First-principles data

Crystal; Case; Method; Remark; Result
amorphous SiO2 with 4.1 OH groups/nm²; "C atom (in a molecule with no bond to the surface; bonded to 2 C and F; one of 2 alike) of intact adsorbed hexafluorobutadiene, coverage 0.69 per nm²"; PBEsol ΔSCF on r²SCAN+rVV10 geometries; "its lab check passed, but had no case like this; one small patch, and a learned potential made the glass; the surface is metastable, as it has a lower form"; BE(C 1s) relative to E_vac of the surface prior to adsorption (single-line experimental calibration) 293.29 eV
Ru(0001) surface with a 1/4 ML p(2×2) oxygen adlayer in hcp hollow sites; C atom (bonded to H and 2 C) of intact adsorbed hexafluoroacetylacetone (enol), coverage 0.99 per nm²; PBEsol ΔSCF on r²SCAN+rVV10 geometries; its lab check passed, but had no case like this; C 1s binding energy (referenced to the Fermi level, calibrated to one measured line) 284.21 eV
Mo(110)-(2×1) with 0.5 ML of O in threefold hollow sites; "C atom (bonded to 3 C and Ru; one of 2 alike) of intact adsorbed tricarbonyl(2,3-dimethylbutadiene)ruthenium, coverage 0.89 per nm²"; RPBE ΔSCF on r²SCAN+rVV10 geometries; "its lab check passed, but had no case like this; at best metastable, as a reacted form is lower"; C 1s binding energy (referenced to the Fermi level, calibrated to one measured line) 284.68 eV
amorphous Al2O3 with 7.2 OH groups/nm²; "C atom (bonded to 3 H and C; one of 3 alike) of intact adsorbed GaEt3, coverage 0.90 per nm²"; r²SCAN ΔSCF on r²SCAN+rVV10 geometries; "its lab check passed, but had no case like this; one small patch, and a learned potential made the glass; the surface is metastable, as it has a lower form"; BE(C 1s) relative to E_vac of the surface prior to adsorption (single-line experimental calibration) 289.23 eV
hydroxylated monoclinic HfO2 (-111) facet with 2.3 terminal OH and 2.3 μ-OH groups per nm²; C atom (bonded to 3 H and O) of intact adsorbed SiMe3(OMe), coverage 0.76 per nm²; HSE06 ΔSCF on r²SCAN+rVV10 geometries; "its lab check passed, but had no case like this; at best metastable, as a reacted form is lower"; BE(C 1s) relative to E_vac of the surface prior to adsorption (single-line experimental calibration) 291.88 eV
Ir(111), with a quarter layer of O in fcc hollows (2×2); "C atom (in CH3In; bonded to 3 H and In) of reacted InMe3 (split into CH3In (on Ir) and 2 × CH3 (on Ir)), coverage 0.98 per nm²"; RPBE ΔSCF on r²SCAN+rVV10 geometries; "its lab check passed, but had no case like this; other products may be lower"; C 1s binding energy (referenced to the Fermi level, calibrated to one measured line) 283.92 eV
bare Si(100), with buckled dimers (p(2×2)); "C atom (in CO; bonded to O, and to Si of the surface) of reacted Mo(CO)6 (split into C5MoO5 (on Si) and CO (on Si)), coverage 0.85 per nm²"; PBEsol ΔSCF on r²SCAN+rVV10 geometries; "its lab check passed, but had no case like this; other products may be lower; less sure, as electrons probably drifted into a level that the hole pulls down"; BE(C 1s) relative to E_vac of the surface prior to adsorption (single-line experimental calibration) 291.51 eV